compound	space group	system	method	remark	result	expt.
WMo3S4Te4	Pmm2	neutral missing Te atom (next to 2 Mo and 1 W), 24-atom cell	evGW0@r2SCAN	-	theoretical widest DOS gap near the Fermi level EF 0.780 eV; theoretical energy gap between occupied and unoccupied states 0.780 eV	-
Fe2P2O7	C2/m	neutral missing O atom (site 3 of 3), 33-atom cell	SCAN0	doubtful: the run may have ended in a false, metastable or unconverged electronic or spin state	theoretical widest DOS gap near the Fermi level EF 4.472 eV; theoretical energy gap between occupied and unoccupied states 4.472 eV; maximum site-projected spin moment 3.732 μB	-
K2MgCl2I2	I4/mmm	neutral missing Mg atom, 35-atom cell	DFT-LDA	-	theoretical widest DOS gap near the Fermi level EF 3.727 eV; theoretical energy gap between occupied and unoccupied states 0.000 eV	-
PtS4F	P-1	Br atom occupying a F lattice site, 1 in 4	r2SCAN+D3(BJ)	-	theoretical widest DOS gap near the Fermi level EF 1.707 eV; theoretical energy gap between occupied and unoccupied states 1.707 eV	-
Zn6S5Se	C222	-	r2SCAN+D3(BJ)	-	theoretical widest DOS gap near the Fermi level EF 2.586 eV; theoretical energy gap between occupied and unoccupied states 2.586 eV	-
InGa5P5As	Cm	neutral P-on-Ga antisite defect (site 2 of 5), 36-atom cell	HSE06 hybrid DFT	-	theoretical widest DOS gap near the Fermi level EF 0.342 eV; theoretical energy gap between occupied and unoccupied states 0.104 eV	-
chalcopyrite AgInSe2	-	vanadium atom occupying an In lattice site, 1 in 8	HSE06 hybrid DFT	-	theoretical widest DOS gap near the Fermi level EF 1.269 eV; theoretical energy gap between occupied and unoccupied states 1.269 eV; total magnetization of the cell 2 μB; maximum site-projected spin moment 1.913 μB	undoped AgInSe2 (chalcopyrite, I-42d): band gap = 1.24 eV
W2SSeTe2	P3m1	neutral S-on-Se antisite, 24-atom cell	DFT-LDA	-	theoretical widest DOS gap near the Fermi level EF 0.405 eV; theoretical energy gap between occupied and unoccupied states 0.405 eV	-